Computed values

## TMS-functionalized α-cristobalite SiO2(101) with 2.4 O-TMS and 2.4 OH per nm², Xe atom (no bond to the surface) of reacted XeF2 (split into Xe (with no bond to the surface), F (on Si) and CH3F (with CH3 from the slab, with no bond to the surface)), at a coverage of 0.61/nm²
PBEsol ΔSCF on r2SCAN+rVV10 geometries results
remark: not checked against measurements; one of several forms of this termination; other products may be lower
Xe 3d5/2 CLS relative to Xe coordinated to 2 F in an isolated XeF2 molecule: -4.33 eV